| crystal | system | theory | remark | result |
|---|---|---|---|---|
| wurtzite AlN with 16.7% Ga on the cation sublattice | no applied stress, one quasirandom Al40Ga8N48 supercell, single-domain homogeneous reversal by way of the h-BN-type structure | r²SCAN | not checked against measurements | activation barrier for ferroelectric switching 299.1 meV per formula unit; E_reversed − E_initial (dopants fixed in place) 0.0 meV per formula unit |
| Al-doped polar orthorhombic HfO2 (Pca2₁) with Al on 12.5% of cation sites and charge-compensating vacancies on 3.12% of O sites | σ = 0, Hf28Al4O62 SQS (one configuration), lowest path found for P reversal of 32 f.u., no constraint on the path | HSE06 on r2SCAN+rVV10 geometries | not checked against measurements; a more distorted form of the stress-free polar phase is lower | activation barrier for ferroelectric switching 87.0 meV per formula unit |
| polar orthorhombic (Pca21) Hf0.5Zr0.5O2 with Ti on 6.25% of the cation sites | (001) film at +1% biaxial strain, one quasi-random Hf15Zr15Ti2O64 cell, uniform polarization reversal with oxygen crossing the cation planes, through Pbcm | LDA | not checked against measurements | activation barrier for ferroelectric switching 136.2 meV per formula unit; E_reversed − E_initial (dopants fixed in place) 0.2 meV per formula unit; P_s = ΔP/2 along the c axis 68.3 μC cm⁻² |
| Pca2₁ Hf0.5Zr0.5O2 | ε = +2% (biaxial), (111) film, Hf16Zr16O64 SQS supercell, uniform P reversal, oxygen moving across the cation planes via a Pbcm structure | GGA-PBEsol | not checked against measurements | activation barrier for ferroelectric switching 167.9 meV per formula unit; P_s = ΔP/2 along the c axis 70.4 μC cm⁻² |
| wurtzite GaN alloyed with Zn at 2.08% of the metal sites and O at 2.08% of the non-metal sites | σ = 0, Ga47ZnN47O SQS (one configuration), lowest path found for P reversal of 48 f.u., no constraint on the path | r2SCAN+rVV10 | not checked against measurements | activation barrier for ferroelectric switching 119.7 meV per formula unit |
| polar orthorhombic (Pca21) ZrO2 with Ca on 3.12% of the cation sites and compensating vacancies on 1.56% of the O sites | (001) film at 0% biaxial strain, one quasi-random Zr31CaO63 cell, uniform polarization reversal with the polar and spacer layers swapping roles | LDA | not checked against measurements | activation barrier for ferroelectric switching 40.5 meV per formula unit; E_reversed − E_initial (dopants fixed in place) 20.0 meV per formula unit; P_s = ΔP/2 along the c axis 51.6 μC cm⁻² |
| Ce-doped o-HfO2 (Pca2₁) at 12.5% cation substitution with clustered dopants | mechanically free, Hf28Ce4O64 cell, homogeneous polarization reversal along the pathway through the tetragonal polymorph | GGA-PBEsol | not checked against measurements | activation barrier for ferroelectric switching 51.3 meV per formula unit; E_reversed − E_initial (dopants fixed in place) 0.0 meV per formula unit; P_s = ΔP/2 along the c axis 48.2 μC cm⁻² |
| Ba-doped polar orthorhombic HfO2 (Pca2₁) with Ba on 3.12% of cation sites and charge-compensating vacancies on 1.56% of O sites | (001)-oriented film at -2% epitaxial strain, biaxial, one Hf31BaO63 special quasirandom structure, uniform switching in which polar layers become spacers and vice versa | r2SCAN+rVV10 | not checked against measurements | activation barrier for ferroelectric switching 103.0 meV per formula unit; E_reversed − E_initial (dopants fixed in place) 41.0 meV per formula unit; P_s = ΔP/2 along the c axis 55.7 μC cm⁻² |
| Sc-doped polar orthorhombic ZrO2 (Pca2₁) with Sc on 6.25% of cation sites and charge-compensating vacancies on 1.56% of O sites | (111) layer, 0% biaxial strain, one quasi-random Zr30Sc2O63 structure, lowest polarization-inversion path found with no constraint on the path, 32 formula units | GGA-PBEsol | not checked against measurements; its saddle is one of uniform reversal | activation barrier for ferroelectric switching 28.1 meV per formula unit |
| polar orthorhombic (Pca21) ZrO2 with Ba on 3.12% of the cation sites and compensating vacancies on 1.56% of the O sites | (111) film at +2% biaxial strain, one quasi-random Zr31BaO63 cell, uniform polarization reversal with the polar and spacer layers swapping roles | LDA | not checked against measurements | activation barrier for ferroelectric switching 36.6 meV per formula unit; E_reversed − E_initial (dopants fixed in place) 17.9 meV per formula unit; P_s = ΔP/2 along the c axis 47.4 μC cm⁻² |
| Sc-doped polar orthorhombic Hf0.5Zr0.5O2 (Pca2₁) with Sc on 6.25% of cation sites and charge-compensating vacancies on 1.56% of O sites | (001)-oriented film at -2% epitaxial strain, biaxial, one Hf15Zr15Sc2O63 special quasirandom structure, uniform switching through the t-phase | r2SCAN+rVV10 | not checked against measurements | activation barrier for ferroelectric switching 47.7 meV per formula unit; E_reversed − E_initial (dopants fixed in place) 6.7 meV per formula unit; P_s = ΔP/2 along the c axis 55.8 μC cm⁻² |
| Gd-doped polar orthorhombic ZrO2 (Pca2₁) with Gd on 6.25% of cation sites and charge-compensating vacancies on 1.56% of O sites | (001)-oriented film at 0% epitaxial strain, biaxial, one Zr30Gd2O63 special quasirandom structure, uniform switching in which polar layers become spacers and vice versa | r²SCAN | not checked against measurements | activation barrier for ferroelectric switching 22.8 meV per formula unit; E_reversed − E_initial (dopants fixed in place) 5.2 meV per formula unit; P_s = ΔP/2 along the c axis 45.4 μC cm⁻² |